- LuCoH6 in R-3m, +0.75% biaxial strain in the (0001) plane: PBEsol (remark: without LO-TO splitting) maximum zone-center phonon frequency (no LO-TO splitting) 2008 cm^-1
- Ba3SrMg2P4 in Cm: PBEsol (remark: doubtful) mean high-frequency relative permittivity 8.738, long-wavelength index of refraction (isotropic average) 2.956
- H4SnNI3 in R3, #146, fixed H4SnNBr3 cell: PBEsol (remark: without LO-TO splitting) maximum zone-center phonon frequency (no LO-TO splitting) 3240 cm^-1
- K2Ag2TiSe4 in C222, #21: PBEsol Debye temperature from elastic constants 166.5 K
- β-HfMo2O8, uniaxially strained by +1.5% along [100]: PBEsol energy relative to the unstrained structure 0.805 meV per atom, uniaxial normal stress (compression negative) 1.384 GPa
- Zr4PtGa in I422, #97: PBEsol formation energy per atom -0.63 eV per atom
- CaAg2SnSe4 in I-4, #82: r2SCAN+D3(BJ) (remark: doubtful: it includes the strain energy of another functional's geometry) formation energy per atom -0.70 eV per atom
- Na3CuCl4 in I-42m: r²SCAN calculated electronic band gap 2.27 eV
- NbPt in Pmma, #51, [010]–[001] shear strain: +5.4%: HSE06 lowest optical phonon frequency at Γ (imaginary shown as negative) 85.87 cm^-1
- Ru3Mo3N4 in P4mm, #99: r²SCAN DOS within ~0.2 eV of EF 0.542 states/eV per atom, near-EF spin polarization -24.94 %, largest on-site spin moment 0.701 μB
- SrCaSbI in R3m, #160: HSE12s calculated electronic band gap 1.78 eV
- Mg3Te2S in Cc, #9, biaxial ε∥ = -0.75%, (001) plane: PBEsol energy relative to the unstrained structure 0.755 meV per atom, mean in-plane normal stress in the tension-positive convention -0.554 GPa